Calculated properties

Hg$_{2}$CdTe$_{2}$S in #36
functional: r²SCAN+rVV10
magnetization M: 0.00 μ_B/atom

potassium copper indium selenide KCuIn$_{2}$Se$_{4}$ in #63, (021) face
functional: r²SCAN+rVV10
remark: perhaps lowered by a distortion
surface energy γ: 0.37 J m⁻²

Al$_{2}$CS(112) surface in #122
functional: r²SCAN
remark: may be polar
surface energy γ: 2.19 J m⁻²

bismuth cobalt indium oxide Bi$_{12}$CoIn$_{3}$O$_{28}$ in #5, (11-1) face, spin-paired calculation
functional: r²SCAN
remark: may be polar
surface energy γ: 0.67 J m⁻²

GeSe$_{2}$ in #43, Ga-on-Ge substitution (Ga$_{Ge}$)
functional: r²SCAN+rVV10, against HSE06's band edges
acceptor level above the VBM: 0.73 eV
depth ΔE of the deepest defect level from the closer of E$_{c}$ and E$_{v}$: 0.73 eV

Hg$_{2}$Nb$_{2}$O$_{7}$ pyrochlore
functional: a search for surface states (r²SCAN)
remark: a learned potential puts a cut that couldn't be used 0.56 J/m² lower; the crystal distorts in a learned potential
theoretical in-gap extent of unoccupied surface states below the bulk CBM: 0.00 eV
theoretical extent of occupied surface states into the band gap: 0.20 eV
theoretical total in-gap energy width of surface states: 0.20 eV

vanadium chromium germanide V$_{3}$Cr$_{3}$Ge$_{2}$ in #155
functional: LDA
repulsive spin-fluctuation interaction strength μ$_{s}$: 0.23

Sr2Pt2Cu in Immm
functional: r²SCAN
ΔE$_{f}$: -0.73 eV/atom